a-SiO<sub>2</sub> with a surface OH coverage of 4.1 per nm², reaction O-H* + HfCpCl3 → O-Hf(C5H5)Cl2* + HCl (HfCpCl3 = trichloro(cyclopentadienyl)hafnium) at a full inhibitor layer of acetic acid (bound by AcOH + OH* → C2H3O2* + H2O; 3.4 per nm²), surface cell area 1.45 nm²; rev-vdW-DF2//r2SCAN+rVV10 (remark: not checked against measurements; one patch of a glass that a learned potential made; the separated products may be too high; the slab has a lower form); energy of the separated products relative to the separated reactants: 0.43 eV
reaction SiCl* → Cl* + Si* on Sc/Si-terminated ScSi(010) (axes c < a < b); optB88-vdW//rev-vdW-DF2 (remark: not checked against measurements; a bond is so stretched that an adsorbate may be little more than its pieces; the program warned about an electronic state); reaction energy with each species adsorbed separately: -1.19 eV
detachment of CO from surface-bound Co(CO), with both CO and Co staying adsorbed, on Co(0001); rev-vdW-DF2 (remark: this method puts whole depositions too far uphill); reaction energy with each species adsorbed separately: -0.07 eV
H-terminated Ge(100)-(2×1), one H per surface dimer atom, reaction Ge-H* + Ge2H6 → Ge-GeH2(GeH3)* + H2, surface cell area 1.28 nm²; ωB97M-V//r2SCAN+rVV10 (remark: not checked against measurements); E(adsorbed products) − E(separated reactants): -0.64 eV; energy of the separated products relative to the separated reactants: -0.61 eV; reaction energy for desorption of the gaseous product: 0.03 eV